First-principles data

We ran r²SCAN on Si at the Σ5 (001) twist boundary in face-centred cubic Al (solute swapped for an Al atom 1.2 Å from the plane of the boundary, one per 0.80 nm² of boundary area) (remark: this method missed its lab check) and found that its segregation energy from a substitutional site in bulk Al (negative if bound) is -0.28 eV.